Computed values

| formula | symmetry | functional | bulk modulus K [GPa] |
|---|---|---|---|
| VMoSi4 (vanadium molybdenum silicide) | C2/m | HSE06 | 211 |